1. Na4OBr2 (I4/mmm, No. 139), P_O, on 1 of 5 sublattice sites: LDA lattice constant a 4.554 Å, lattice constant c 14.62 Å, mean distance from the doped site to its 6 nearest neighbours 2.570 Å, change in volume per atom 8.030 %
2. Al4P3As (Pm, No. 6): PBEsol lattice constant a 9.570 Å, lattice constant b 3.909 Å, lattice constant c 9.573 Å, β of the conventional cell 109.5 °
3. In3P2As (P3m1, No. 156), Zn_In (next to 1 As and 3 P), on 1 of 12 sublattice sites: PBE lattice constant a 4.223 Å, lattice constant c 10.43 Å, mean distance from the doped site to its 4 nearest neighbours 2.458 Å, change in volume per atom -2.423 %
4. TaWN2 (Pmm2, No. 25): r²SCAN lattice constant a 2.882 Å, lattice constant b 2.905 Å, lattice constant c 5.027 Å
5. GeSi9C2 (P3m1, No. 156), As_Si (site 2 of 9), 2.78% As substitution: PBE lattice constant a 3.645 Å, lattice constant c 18.31 Å, mean distance from the doped site to its 4 nearest neighbours 2.391 Å, change in volume per atom 0.169 %
6. PbCaH4 (Pmn21): PBEsol lattice constant a 3.616 Å, lattice constant b 5.797 Å, lattice constant c 7.083 Å, density 5.622 g/cm³, mean distance to the nearest neighbour 2.278 Å, shortest distance between two atoms 2.179 Å
7. SnSi5C3Ge3 (Pm, No. 6): PBE lattice constant a 6.375 Å, lattice constant b 3.575 Å, lattice constant c 8.599 Å, β of the conventional cell 90.83 °
8. GaAl5N6 (Cm): PBE lattice constant a 11.50 Å, lattice constant b 3.146 Å, lattice constant c 7.438 Å
9. ZrNbCN (P4/mmm, No. 123), B_C, 1 in every 8, with +3.6% equibiaxial strain parallel to (001) in the ordered crystal's frame: PBEsol lattice constant a 3.290 Å, lattice constant c 4.480 Å, mean distance from the doped site to its 6 nearest neighbours 2.311 Å, change in volume per atom 0.202 %
10. GaB2AsSb2 (P3m1): PBE lattice constant a 3.799 Å, lattice constant c 9.680 Å
11. RbKCl2 (P4/mmm, No. 123): PBE lattice constant a 4.635 Å, lattice constant c 6.554 Å, density 2.305 g/cm³, mean distance to the nearest neighbour 3.277 Å, shortest distance between two atoms 3.277 Å; vs expt.: K0.5Rb0.5Cl (alloy, rock salt, Fm-3m): density 2.434 g/cm³ (300 K, X-ray density)
12. Mn3MgC (Pm-3m, No. 221): PBEsol lattice constant a 3.843 Å, density 5.885 g/cm³, mean distance to the nearest neighbour 2.081 Å, mean distance from Mg to its 12 nearest neighbours 2.717 Å
13. WIrO4 (P-42_1m, No. 113), Nb_W, 12.5% Nb substitution: PBEsol lattice constant a 4.607 Å, lattice constant c 6.261 Å, mean distance from the doped site to its 6 nearest neighbours 2.014 Å, change in volume per atom 0.290 %
14. Co3Pt2Ni3 (Pmmm, No. 47), Ru_Co (next to 2 Co, 6 Ni and 4 Pt), on 1 of 12 sublattice sites: PBEsol lattice constant a 3.602 Å, lattice constant b 3.652 Å, lattice constant c 7.188 Å, mean distance from the doped site to its 12 nearest neighbours 2.581 Å, change in volume per atom 0.846 %
15. HfSn2SSe5 (Cm, No. 8): PBE+D3(BJ) lattice constant a 13.71 Å, lattice constant b 3.782 Å, lattice constant c 8.979 Å, density 6.214 g/cm³, mean distance to the nearest neighbour 2.646 Å, β of the conventional cell 104.6 °
16. MgZnCl4 (C2/m, No. 12): PBE+D3(BJ) lattice constant a 11.87 Å, lattice constant b 3.584 Å, lattice constant c 6.199 Å, β of the conventional cell 100.0 °
17. zinc-blende AlP (F-43m): r²SCAN lattice constant a 5.481 Å, density 2.338 g/cm³, mean distance to the nearest neighbour 2.373 Å, shortest distance between two atoms 2.373 Å; vs expt.: a = 5.451 Å (sphalerite, 298 K), density 2.424 g/cm³ (zincblende, calculated from crystal structure)
18. InGaTe2 (Pm): PBEsol lattice constant a 7.308 Å, lattice constant b 4.306 Å, lattice constant c 10.24 Å, β of the conventional cell 90.59 °
19. InGaAl2P4 (R3m): PBEsol lattice constant a 3.931 Å, lattice constant c 38.64 Å
20. BaCaTi2O6 (I-42m, No. 121): LDA lattice constant a 5.453 Å, lattice constant c 7.830 Å, density 5.264 g/cm³, mean distance to the nearest neighbour 2.076 Å, mean distance from Ti to its 6 nearest neighbours 1.954 Å
21. In2Al4PAs5 (P3m1, No. 156), Be_Al (next to 2 Al, 3 As and 3 P), on 1 of 12 sublattice sites: PBEsol lattice constant a 3.783 Å, lattice constant c 18.48 Å, mean distance from the doped site to its 8 nearest neighbours 2.579 Å, change in volume per atom -1.093 %
22. Al2AsP (P-4m2, No. 115): PBEsol lattice constant a 3.941 Å, lattice constant c 5.576 Å
23. diniobium nitride (P-3m1, No. 164), W_Nb, on 1 of 18 sublattice sites: PBE lattice constant a 3.131 Å, lattice constant c 4.832 Å, mean distance from the doped site to its 3 nearest neighbours 2.169 Å, change in volume per atom -0.595 %
24. MnTiI6 (R3, No. 146): rev-vdW-DF2 lattice constant a 6.999 Å, lattice constant c 19.67 Å, density 5.159 g/cm³, mean distance to the nearest neighbour 2.771 Å, mean spacing of the layers 6.558 Å